- NaLiY2S4 (space group C2/m): GGA-PBEsol B0 50 GPa
- In2AlGaP2As2 (space group Pm): SevenNet-0 (machine-learned potential) B0 59 GPa